DFT results

According to r2SCAN+rVV10, one NH3 molecule in amorphous SiBCN network in which 8% of the atoms are hydrogen (simulation cell Si28B24N54C8H10) (in the limiting constriction of one cell, whose centre lies 1.47 Å from the nearest atom of the undistorted network, shortest contact 1.93 Å for H···N) (remark: the glass is a bond-switching model; for the intact gas, which may also react with the glass; the gas only turns or shifts at the saddle; counted from a lower form of the glass; a lower path may be missing) has a hop length d over the migration barrier of 0.7 Å, a Δr_max of the glass atoms (initial to final state of the jump) of 1.0 Å, an activation energy for that single hop out of the shallower well (coarser computational settings) of 0.57 eV and a hopping barrier for that one jump from its deeper minimum, using coarser settings of 1.23 eV.

According to ωB97M-V/SMD//B3LYP-D4, the second transition state in the aqueous cleavage of the Y-O bond of Y(OH)2(H2O)-OSi(OH)3 (a cluster model of a silicate of Y) by HF (3 further explicit waters, etchant at 1 mol/L, a path on which the metal first binds the new group; at this point: 2 H transfers) has a Wiberg bond index (WBI) for the Y-O bond to the departing group of 0.26, an intrinsic atomic orbital (IAO) charge on the Y center of 1.50 e and a charge of the departing O atom in the intrinsic atomic orbital basis of -0.89 e.

At the r2SCAN+rVV10 level, a 2-atom Rh cluster on monolayer MoS2 (remark: this method missed its lab check; reactions weren't searched for, so a lower one may exist) shows a ΔE (surface-bond-breaking vs lowest-energy intact configuration) of -0.04 eV.

According to transition-state theory on ωB97M-V//r2SCAN+rVV10, the reaction Al(CH3)3(g) + H* → Al(CH3)2* + CH4(g) (exchange with a surface group; the molecule's C atom bonds to the surface group's H atom, and the rest of the molecule stays on the surface) at a surface N adatom on N-adatom 2×2 surface of AlN(0001), covered with H (1.00 nm² slab cell) (remark: not checked against measurements) has a decadic logarithm of the rate per available site in 1/s, from the gas phase over the barrier, at 1 Torr and 1100 °C of 0.6, a decadic logarithm of the rate per available site in 1/s, from the gas phase over the barrier, at 1 Torr and 1350 °C of 0.5, a decadic logarithm of the rate per available site in 1/s, from the gas phase over the barrier, at 1 Torr and 1600 °C of 0.5, a log10 k_int (k_int in s⁻¹, from an intermediate) at 1100 °C of 7.0, a log10 k_int (k_int in s⁻¹, from an intermediate) at 1350 °C of 7.9 and a log10 k_int (k_int in s⁻¹, from an intermediate) at 1600 °C of 8.6.

At the transition-state theory on r2SCAN+rVV10 level, the reaction O-SiH(NMe2)2* + H2O → O-SiH(NMe2)(OH)* + HNMe2 (co-reactant's ligand exchange; following O-H* + SiH(NMe2)3 → O-SiH(NMe2)2* + HNMe2; the grafted Si is bonded to one O of the surface) on OH-terminated amorphous SiO2 (4.1 OH/nm²) (1.45 nm² slab cell) (remark: this method missed its lab check on barriers; a higher saddle may lie on the way; one patch of a glass that a learned potential made) shows a decadic logarithm of the rate per available site in 1/s, from the gas phase over the barrier, at 1 Torr and 100 °C of 4.3, a decadic logarithm of the rate per available site in 1/s, from the gas phase over the barrier, at 1 Torr and 200 °C of 4.0, a decadic logarithm of the rate per available site in 1/s, from the gas phase over the barrier, at 1 Torr and 300 °C of 3.9, a decadic logarithm of the rate per available site in 1/s, from the gas phase over the barrier, at 1 Torr and 400 °C of 3.8, a log10 of the rate coefficient in s⁻¹ for crossing the barrier out of the adsorbed state at 100 °C of 8.2 and a log10 of the rate coefficient in s⁻¹ for crossing the barrier out of the adsorbed state at 200 °C of 9.3.

At the harmonic transition-state theory on rev-vdW-DF2 level, the dissociation of adsorbed MoF4 into adsorbed MoF3 and F on Mo(110) (remark: this method missed its lab check on barriers) shows a 200 °C forward rate constant, log10(k/s⁻¹) of 7.5, a 300 °C forward rate constant, log10(k/s⁻¹) of 8.5, a 400 °C forward rate constant, log10(k/s⁻¹) of 9.1 and a common logarithm of the rate constant of the back reaction in s⁻¹ per site, at 300 °C and unit coverages of 7.4.

According to DD-RSH-CAM, a substitutional Cr impurity at the Sn site in alpha-SnO (remark: a further charge may be stable; this method missed its lab check) has an only stable charge state of 0.00 e.

According to B2GP-PLYP-D3(BJ)//ωB97X-D3(BJ), the gas-phase dissociation SiMe3(tBu) → SiMe3 + tBu (remark: not checked against measurements) has a bond dissociation energy at 0 K of 3.47 eV.

At the r2SCAN-D4//ωB97X-D3(BJ) level, F⁺ fragment ion production via e⁻ + CF4 → CF3 + F⁺ + 2e⁻ in the gas phase shows a reaction threshold energy from thermochemistry at 0 K of 22.92 eV.

According to r2SCAN-D4//rev-vdW-DF2, gaseous Zr2(thd)2(OiPr)6 in the saturated vapor over solid Zr2(thd)2(OiPr)6 (molecular crystal, space group P-1, 1 formula unit per primitive cell, an ordered model of a disordered crystal) (remark: the same calculation in rev-vdW-DF2 missed its lab check on differences between like compounds; melting and decomposition are ignored; this method overstates metal-organics' vapor pressures, on average over tenfold; a very soft mode may overstate the entropy and pressure) has a mole fraction in the saturated vapor at a total pressure of 1 Torr of 0.78.

According to HSE06 hybrid DFT, polar orthorhombic (Pca21) HfO2 with Lu on 6.25% of the cation sites and compensating vacancies on 1.56% of the O sites (stress-free, one quasi-random Hf30Lu2O63 cell) (remark: not checked against measurements) has a VRH bulk modulus of 214 GPa and an arithmetic mean of the Voigt and Reuss shear moduli of 110 GPa.

According to r2SCAN+rVV10, a free-standing (001) slab of monoclinic (P21/c) HfO2 with 6 cation layers (2×1 cell, bare, doped with 2 La for Hf and 1 O vacancy per 53 Å² cell, dopants in the outermost cation layer) (remark: not checked against measurements; includes a lasting rearrangement of the host) has a La dopant formation energy with hexagonal La2O3 as source and monoclinic HfO2 as sink of -0.971 eV per La and a Δ(E_vac,near − E_vac,far) on doping (faces near to and far from the dopants) of -1.82 eV.

At the ωB97M-V//ωB97X-D3(BJ) level, the gas-phase release of a singly charged bromine cation from CHF2Br⁺ to form CHF2 (remark: not checked against measurements) shows a ΔE of dissociation at 0 K of 3.75 eV.

According to r2SCAN+rVV10//rev-vdW-DF2, the formation of Al(CH3)* and CH3CH(CH2)CH3* from Al(CH3CH(CH2)CH3)(CH3)* on the Al3Ti(110) surface terminated by aluminum (remark: the same calculation in rev-vdW-DF2 missed its lab check; no saddle, as the path falls straight to the products; the top lies below the separated reactants or products) has an energy barrier of the proposed pathway from the adsorbed reactant of -0.01 eV.

At the transition-state theory on r2SCAN+rVV10 level, the reaction Et2S2 → C2H5S* + C2H5S* (Et2S2 = diethyl disulfide) on clean Cu(111) (A = 0.88 nm², P = 10 Pa) (remark: this method missed its lab check on sticking probabilities; crowded by its periodic images) shows a log10 of the net turnover frequency in s⁻¹ at 150 °C, neglecting competing reactions of 4.4, a log10 of the net turnover frequency in s⁻¹ at 250 °C, neglecting competing reactions of 4.3, a log10 of the net turnover frequency in s⁻¹ at 350 °C, neglecting competing reactions of 4.3 and a log10 of the net turnover frequency in s⁻¹ at 450 °C, neglecting competing reactions of 4.2.

According to rev-vdW-DF2, CH3O-covered Ni/Si-terminated NiSi(111) (simulation cell of 1.16 nm² in the surface plane) has a work function for an areal density of 0.9 adsorbates per nm² of 4.67 eV, an adsorbate Bader charge, averaged over the adlayer, at 0.9 adsorbates/nm² of -0.81 e, a work function for an areal density of 2.6 adsorbates per nm² of 4.26 eV, an adsorbate Bader charge, averaged over the adlayer, at 2.6 adsorbates/nm² of -0.81 e, a work function for an areal density of 4.3 adsorbates per nm² of 3.79 eV and an adsorbate Bader charge, averaged over the adlayer, at 4.3 adsorbates/nm² of -0.83 e.

At the r2SCAN+rVV10 level, a free-standing (011) film of 8 cation layers cut from polar orthorhombic (Pca21) Hf0.5Zr0.5O2 (polar axis c, Hf and Zr in alternate planes, with 1 × (F⁻ added on the positive face and H⁺ added on the negative face) per 37 Å² cell) (remark: the same calculation in HSE06 missed its lab check; sensitive to the arrangement of H; the k-mesh can miss a band edge) shows a bulk-referenced IP on the positive side of the polarization of 8.62 eV and a bulk-based ionization potential (IP) of the negative polar face of 6.14 eV.

According to r2SCAN+rVV10 on r2SCAN geometries, the recoil ejection of Cl from the surface of (2×1)-reconstructed germanium (100) surface with one chlorine atom bonded to each dimer atom (topmost Cl, bonded to 1 surface Ge atom, initial velocity along the outward normal, 1.28 nm² supercell, T = 0 K) (remark: the same calculation in r2SCAN missed its lab check on differences between elements' cohesive energies) has an unrelaxed binding energy of Cl (cost of removal as a neutral atom, all atoms fixed) of 3.63 eV.

According to DD-PBE0 on HSE06 geometries, a Zn antisite on the In site in indium gallium zinc oxide InGaZnO4 in P2/m (Ga and Zn ordered in rows, charge +1, spin 1, on the In site with 6 O at a mean 2.19 Å, about Cs symmetry, nucleus: O with 2 Zn at 2.04 to 2.05 Å and 2 In at 2.16 to 2.22 Å, 2.61 Å from the atom with the most spin, mean of 2 alike) has a ¹⁷O hyperfine coupling (Axx + Ayy + Azz)/3 of -12.1 MHz, a ¹⁷O anisotropic HFCC A_aniso (A∥ = A_iso + 2A_aniso) of -24.9 MHz, a ¹⁷O quadrupolar coupling constant CQ of -5.84 MHz and an integrated spin magnetization in the atom's Voronoi volume of 0.314 electrons.

At the RPBE at r2SCAN's lattice level, a N interstitial in wurtzite GaN in P63mc (charge state +1, Cs symmetry) shows a nitrogen–nitrogen bond distance in the defect centre of 1.272 Å.

According to rev-vdW-DF2, adsorbed AlH(CH3)Br on the Al-terminated γ-TiAl(110) surface (remark: this method missed its lab check on binding energies; some starts fell apart, so it may be short-lived) has a harmonic-oscillator adsorption free energy at 10 Pa, 200 °C of -0.47 eV, a harmonic-oscillator adsorption free energy at 10 Pa, 300 °C of -0.19 eV and a harmonic-oscillator adsorption free energy at 10 Pa, 400 °C of 0.08 eV.

According to ωB97M-V//ωB97X-D3(BJ), the unimolecular dissociation pathway PH(SiH3)⁻ → SiH3⁻ + PH in vacuum (remark: not checked against measurements) has a ΔE of dissociation at 0 K of 3.29 eV.

At the ωB97X-D3(BJ) level, gaseous GeCl2(C2H4) (name: dichloro(ethylene)germanium) shows a ZPE of 1.521 eV.

At the transition-state theory on optB88-vdW//r2SCAN+rVV10 level, H2O adsorbed on a full inhibitor layer of bis(dimethylamino)dimethylsilane (bound by SiMe2(NMe2)2 + H* → SiC4H12N* + C2H7N; 2.3 per nm²) on hydroxylated m-ZrO2(-111) with 4.5 bridging OH/nm² (lateral cell area: 1.33 nm²) (remark: r2SCAN+rVV10 missed its lab check on layers' densities and losses) shows an Arrhenius activation energy for molecular desorption (250 °C) of 0.86 eV, a log10 of the molecular desorption rate constant in s⁻¹ at 150 °C of 6.4, a log10 of the molecular desorption rate constant in s⁻¹ at 250 °C of 8.3, a log10 of the molecular desorption rate constant in s⁻¹ at 350 °C of 9.7 and a log10 of the molecular desorption rate constant in s⁻¹ at 450 °C of 10.6.